Simulation summary

We ran r²SCAN on the P–vacancy complex in Pd (Fm-3m, cubic) (equilibrium vacancies, 1 bar PH<sub>3</sub> + 1 bar H<sub>2</sub>, compound formation excluded) (remark: not checked against measurements; run without spin, though r2SCAN would give the crystal moments; beyond the dilute limit, so only a formal value) and found that its log10 of the equilibrium concentration of dissolved P in atoms per host atom at 100 °C is 16.7, its log10 of the equilibrium concentration of dissolved P in atoms per host atom at 400 °C is 10.3 and its log10 of the equilibrium concentration of dissolved P in atoms per host atom at 800 °C is 7.5.

When a P interstitial (P<sub>i</sub>) in Ni<sub>3</sub>Al (Pm-3m, cubic) (P2 partial pressure of 1 bar, provided no compound precipitates) is calculated with PBEsol on rescaled r²SCAN geometries (remark: not checked against measurements; run without spin, though r2SCAN would give the crystal moments; beyond the dilute limit, so only a formal value), the log10 of the equilibrium concentration of dissolved P in atoms per host atom at 100 °C is 7.6, the log10 of the equilibrium concentration of dissolved P in atoms per host atom at 400 °C is 1.6 and the log10 of the equilibrium concentration of dissolved P in atoms per host atom at 800 °C is -1.1.